Calculated properties

gaseous ReO2Cl3, name: trichlorodioxorhenium | binary-encounter-Bethe (BEB) theory on Hartree-Fock orbitals with an ωB97M-V threshold (remark: not checked against measurements; Hartree-Fock's electronic state may differ from DFT's) | electron-impact ionization rate coefficient (Maxwellian electrons, kT = 2 eV) 1.5e-16 m³/s | electron-impact ionization rate coefficient (Maxwellian electrons, kT = 3 eV) 1.7e-15 m³/s | electron-impact ionization rate coefficient (Maxwellian electrons, kT = 5 eV) 1.4e-14 m³/s | electron-impact ionization rate coefficient (Maxwellian electrons, kT = 10 eV) 8.5e-14 m³/s
gaseous Ti(tBu)Cl3, name: (tert-butyl)trichlorotitanium | binary-encounter-Bethe (BEB) theory on Hartree-Fock orbitals with an ωB97M-V threshold (remark: not checked against measurements; Hartree-Fock's electronic state may differ from DFT's) | electron-impact ionization rate coefficient (Maxwellian electrons, kT = 2 eV) 3.2e-16 m³/s | electron-impact ionization rate coefficient (Maxwellian electrons, kT = 3 eV) 3.2e-15 m³/s | electron-impact ionization rate coefficient (Maxwellian electrons, kT = 5 eV) 2.4e-14 m³/s | electron-impact ionization rate coefficient (Maxwellian electrons, kT = 10 eV) 1.4e-13 m³/s
gaseous AlBr3(thf), name: tribromo(tetrahydrofuran)aluminium | binary-encounter-Bethe (BEB) theory on Hartree-Fock orbitals with an ωB97M-V threshold (remark: not checked against measurements) | electron-impact ionization rate coefficient (Maxwellian electrons, kT = 2 eV) 6.3e-16 m³/s | electron-impact ionization rate coefficient (Maxwellian electrons, kT = 3 eV) 5.4e-15 m³/s | electron-impact ionization rate coefficient (Maxwellian electrons, kT = 5 eV) 3.5e-14 m³/s | electron-impact ionization rate coefficient (Maxwellian electrons, kT = 10 eV) 1.8e-13 m³/s
gaseous Al(iPr)2, name: diisopropylaluminium | binary-encounter-Bethe (BEB) theory on Hartree-Fock orbitals with an ωB97M-V threshold (remark: not checked against measurements) | electron-impact ionization rate coefficient (Maxwellian electrons, kT = 2 eV) 1.3e-15 m³/s | electron-impact ionization rate coefficient (Maxwellian electrons, kT = 3 eV) 6.6e-15 m³/s | electron-impact ionization rate coefficient (Maxwellian electrons, kT = 5 eV) 3.3e-14 m³/s | electron-impact ionization rate coefficient (Maxwellian electrons, kT = 10 eV) 1.5e-13 m³/s
gaseous W(CO)3(NH3), name: amminetricarbonyltungsten | binary-encounter-Bethe (BEB) theory on Hartree-Fock orbitals with an ωB97M-V threshold (remark: not checked against measurements; Hartree-Fock's electronic state may differ from DFT's) | electron-impact ionization rate coefficient (Maxwellian electrons, kT = 2 eV) 1.8e-15 m³/s | electron-impact ionization rate coefficient (Maxwellian electrons, kT = 3 eV) 8.6e-15 m³/s | electron-impact ionization rate coefficient (Maxwellian electrons, kT = 5 eV) 3.6e-14 m³/s | electron-impact ionization rate coefficient (Maxwellian electrons, kT = 10 eV) 1.4e-13 m³/s
gaseous NI2, name: nitrogen diiodide | binary-encounter-Bethe (BEB) theory on Hartree-Fock orbitals with an ωB97M-V threshold (remark: not checked against measurements; its ionization threshold is unsure) | electron-impact ionization rate coefficient (Maxwellian electrons, kT = 2 eV) 7.2e-16 m³/s | electron-impact ionization rate coefficient (Maxwellian electrons, kT = 3 eV) 4.8e-15 m³/s | electron-impact ionization rate coefficient (Maxwellian electrons, kT = 5 eV) 2.5e-14 m³/s | electron-impact ionization rate coefficient (Maxwellian electrons, kT = 10 eV) 1.1e-13 m³/s
gaseous Y(MeCp)2, name: bis(methylcyclopentadienyl)yttrium | binary-encounter-Bethe (BEB) theory on Hartree-Fock orbitals with an ωB97M-V threshold (remark: not checked against measurements; Hartree-Fock's electronic state may differ from DFT's) | electron-impact ionization rate coefficient (Maxwellian electrons, kT = 2 eV) 6.5e-15 m³/s | electron-impact ionization rate coefficient (Maxwellian electrons, kT = 3 eV) 2.2e-14 m³/s | electron-impact ionization rate coefficient (Maxwellian electrons, kT = 5 eV) 7.7e-14 m³/s | electron-impact ionization rate coefficient (Maxwellian electrons, kT = 10 eV) 2.7e-13 m³/s
gaseous MgHCl, name: chlorohydridomagnesium | binary-encounter-Bethe (BEB) theory on Hartree-Fock orbitals with an ωB97M-V threshold (remark: not checked against measurements) | electron-impact ionization rate coefficient (Maxwellian electrons, kT = 2 eV) 1.9e-16 m³/s | electron-impact ionization rate coefficient (Maxwellian electrons, kT = 3 eV) 1.7e-15 m³/s | electron-impact ionization rate coefficient (Maxwellian electrons, kT = 5 eV) 1.1e-14 m³/s | electron-impact ionization rate coefficient (Maxwellian electrons, kT = 10 eV) 5.4e-14 m³/s
gaseous Te(SH)2, name: bis(sulfanyl)tellurium | binary-encounter-Bethe (BEB) theory on Hartree-Fock orbitals with an ωB97M-V threshold (remark: not checked against measurements) | electron-impact ionization rate coefficient (Maxwellian electrons, kT = 2 eV) 7.2e-16 m³/s | electron-impact ionization rate coefficient (Maxwellian electrons, kT = 3 eV) 4.9e-15 m³/s | electron-impact ionization rate coefficient (Maxwellian electrons, kT = 5 eV) 2.6e-14 m³/s | electron-impact ionization rate coefficient (Maxwellian electrons, kT = 10 eV) 1.1e-13 m³/s
gaseous TiOCl, name: chlorooxotitanium | binary-encounter-Bethe (BEB) theory on Hartree-Fock orbitals with an ωB97M-V threshold (remark: not checked against measurements; its ionization threshold is unsure; Hartree-Fock's electronic state may differ from DFT's) | electron-impact ionization rate coefficient (Maxwellian electrons, kT = 2 eV) 2.1e-16 m³/s | electron-impact ionization rate coefficient (Maxwellian electrons, kT = 3 eV) 1.7e-15 m³/s | electron-impact ionization rate coefficient (Maxwellian electrons, kT = 5 eV) 1.1e-14 m³/s | electron-impact ionization rate coefficient (Maxwellian electrons, kT = 10 eV) 5.8e-14 m³/s
gaseous W(tBu)Cl5, name: (tert-butyl)pentachlorotungsten | binary-encounter-Bethe (BEB) theory on Hartree-Fock orbitals with an ωB97M-V threshold (remark: not checked against measurements; Hartree-Fock's electronic state may differ from DFT's) | electron-impact ionization rate coefficient (Maxwellian electrons, kT = 2 eV) 4.5e-16 m³/s | electron-impact ionization rate coefficient (Maxwellian electrons, kT = 3 eV) 4.4e-15 m³/s | electron-impact ionization rate coefficient (Maxwellian electrons, kT = 5 eV) 3.3e-14 m³/s | electron-impact ionization rate coefficient (Maxwellian electrons, kT = 10 eV) 1.9e-13 m³/s
gaseous SnCl3(OPh), name: trichloro(phenoxo)tin | binary-encounter-Bethe (BEB) theory on Hartree-Fock orbitals with an ωB97M-V threshold (remark: not checked against measurements) | electron-impact ionization rate coefficient (Maxwellian electrons, kT = 2 eV) 5.7e-16 m³/s | electron-impact ionization rate coefficient (Maxwellian electrons, kT = 3 eV) 4.5e-15 m³/s | electron-impact ionization rate coefficient (Maxwellian electrons, kT = 5 eV) 3e-14 m³/s | electron-impact ionization rate coefficient (Maxwellian electrons, kT = 10 eV) 1.6e-13 m³/s